PBEsol on HSE06 geometries run on aluminum nitride, C-Y pair (C_N–Y_Al), charge 0, spin 1/2, about C3v symmetry, nucleus: Al with 4 N at 1.89 to 1.95 Å, 7.15 Å from the atom with the most spin finished: e²qQ/h of ²⁷Al = 3.66 MHz, N↑ − N↓ in the atom's Voronoi cell = 0.001 electrons
r²SCAN on HSE06 geometries run on α-aluminum oxide (R3̄c), Ga-La pair (Ga_Al–La_Al), charge -1, spin 1/2, about C1 symmetry, nucleus: Al with 6 O at 1.84 to 1.98 Å, 3.67 Å from the atom with the most spin (remark: this charge is never the stable one; the sign means little, as η is near 1) finished: e²qQ/h of ²⁷Al = -2.67 MHz